{"compound": "Cs₂HfF₆ (cesium hafnium fluoride)", "space_group": "P-3m1", "system": "(0001) facet", "method": "DFT (r2SCAN)", "surface energy per unit area [J/m2]": 0.16}
{"compound": "AsOCl", "space_group": "P2₁2₁2₁", "system": "(102) facet", "method": "r2SCAN+D4", "surface energy per unit area [J/m2]": 0.14}
{"compound": "CuC₂N₃", "space_group": "Cmcm", "system": "(130) facet", "method": "r2SCAN+rVV10", "remark": "perhaps lowered by a distortion", "surface energy per unit area [J/m2]": 0.19}
{"compound": "cubic Gd₂Ge₂O₇", "system": "(211) facet", "method": "DFT (r2SCAN)", "surface energy per unit area [J/m2]": 1.74}